Ga<sub>2</sub>TeS [P-3m1, No. 164], 2D sheet, N = 2 layers by HSE06+D3 => ionisation energy 5.7 eV
In<sub>3</sub>GaP<sub>3</sub>Sb [Amm2, No. 38], neutral Ga interstitial, supercell size: 32 atoms by r2SCAN meta-GGA => maximum change in position of a host atom 0.183 Å
Cd<sub>3</sub>Hg<sub>2</sub>SeTe<sub>4</sub> [Imm2, No. 44], (100) surface plane, 9.1 Å thick film by MACE-MPA-0 (machine-learned potential) => surface energy per unit area 0.1 J m⁻²
Pb5Se2Te3 [I4/mmm], (100) surface, 4.5 Å film by HSE06 hybrid DFT => computed min. direct gap 1.856 eV